Crystal & Space group & Theory & Remark & Highest-frequency Γ mode without LO–TO splitting [cm-1] \\
\hline
In$_{4}$AuSb$_{5}$ (indium gold antimonide) & R$\bar{3}$m & PET-MAD-S 1.6 (machine-learned potential) & without LO-TO splitting & 126 \\